Computed values

lithium niobite (LiNbO2) in R3m, No. 160
functional: DFT-r2SCAN
rms displacement along one axis at 0 K (Li): 0.090 Å
rms displacement along one axis at 0 K (Nb): 0.028 Å
rms displacement along one axis at 0 K (O): 0.050 Å